{"formula": "a free-standing (101) film of 2 cation layers cut from tetragonal (P42/nmc) ZrO2", "case": "indexed on a 3.6 × 3.6 × 5.2 Å cell, in-plane lattice relaxed, with areas as cut, bare", "xc": "HSE06 on r2SCAN+rVV10 geometries", "remark": "not checked against measurements; the film left that phase as it relaxed, and what it became depends on the search; the k-mesh can miss a band edge", "ionisation energy (mean of both faces) [eV]": 8.48, "electron affinity (mean of both faces) [eV]": 2.77, "calculated band gap (counting any surface states) [eV]": 5.71}
{"formula": "free-standing HfO₂ slab (parent phase: polar orthorhombic Pca21, orientation: (100), cation layers: 6)", "case": "25 Å² surface cell with 1 × (3 O removed, 2 N substituted in) on each side, polar along [001]", "xc": "one-shot HSE06 on r2SCAN+rVV10 orbitals and geometries", "remark": "this method missed its lab check; the k-mesh can miss a band edge", "ionisation energy (from the bulk band edge, mean of both faces) [eV]": 8.61}